Computed values

## thorium tin nitride ThSn3N [#129]
r2SCAN+rVV10 results
calculated band gap Eg: 0.00 eV